Computed values

Crystal & Space group & Case & Method & Remark & Result \\
\hline
bilayer of WSSe (Se-W-S from the bottom) on MoSSe (S-Mo-Se from the bottom) with its upper layer shifted 7/12 of the cell's long diagonal from AbA AbA stacking & - & sites lettered from the bottom, anions in capitals, strained to a common lattice, AbA BcB is at 1/3 & r²SCAN+rVV10 & not checked against measurements & energy measured from that of the AbA BcB registry 6.64 meV per unit cell; vertical separation between the closest atomic planes of neighboring layers 3.376 Å; electrostatic potential offset between vacuum plateaus (top minus bottom) 76.0 mV \\
indium nitride (InN) & P6_3mc & As replacing N at the I_1 fault, (0001) plane,, charge state 0 & PBEsol on r²SCAN geometries & not checked against measurements & E_seg at the site nearest the fault plane, negative for binding -0.074 eV \\